H-elimination step cyclo[C(CH2CH3)(O)CHCCHCH]* → cyclo[C(CH2CH3)(O)CHCCCH]* + H* on an Ir(100) slab
functional: rev-vdW-DF2
C-H bond length in the transition state (breaking bond): 1.57 Å
TS imaginary mode frequency with a frozen slab (absolute value): 867 cm-1
total net Bader charge of the adsorbed species in the TS geometry: -0.83 e
ZPE correction to the forward barrier: -0.14 eV

C–H bond scission in adsorbed ethylcyclopentadienyl to give cyclo[C(CHCH3)CHCHCHCH]* + H* on Rh(100)
functional: rev-vdW-DF2
C-H bond length in the transition state (breaking bond): 1.39 Å
TS imaginary mode frequency with a frozen slab (absolute value): 506 cm-1
total net Bader charge of the adsorbed species in the TS geometry: -0.13 e
ZPE correction to the forward barrier: -0.14 eV

dissociation of adsorbed CH3CH(CH3)OH into adsorbed CH3C(CH3)OH and H on C2H5-precovered Ru(0001) (4.9 C2H5 per nm²), periodic surface cell of 1.02 square nanometres
functional: rev-vdW-DF2
remark: the layer has a lower arrangement that the search missed; the search may have missed a lower arrangement of the layer
C-H bond length in the transition state (breaking bond): 1.59 Å
TS imaginary mode frequency with a frozen slab (absolute value): 950 cm-1
total net Bader charge of the adsorbed species in the TS geometry: -0.17 e
ZPE correction to the forward barrier: -0.19 eV